Calculated properties

According to r2SCAN+rVV10, the reaction O-HfCl3* + H2Se → O-HfCl2(SeH)* + HCl (co-reactant's ligand exchange; following O-H* + HfCl4 → O-HfCl3* + HCl; the grafted Hf is bonded to one O and one OH of the surface) on α-cristobalite SiO2(101) with 4.9 single silanols per nm² (1.63 nm² cell) (remark: this method missed its lab check on barriers; a lower path may exist) has a barrier height referenced to the adsorbed state of 0.91 eV, a saddle-point energy relative to the separated reactants of 0.41 eV, a backward barrier from the adsorbed products of 0.15 eV and an overall energy barrier including desorption (largest rise from any state to a later one) of 1.12 eV.

According to r2SCAN+rVV10, the reaction Si-H* + HfCl4 → Si-HfCl3* + HCl (ligand exchange on a hydrogen-ended surface) on Si(111), with one H on each top Si atom (1.15 nm² cell) (remark: not checked against measurements) has a barrier height referenced to the adsorbed state of 2.05 eV, a saddle-point energy relative to the separated reactants of 1.70 eV, a backward barrier from the adsorbed products of 0.35 eV and an overall energy barrier including desorption (largest rise from any state to a later one) of 2.05 eV.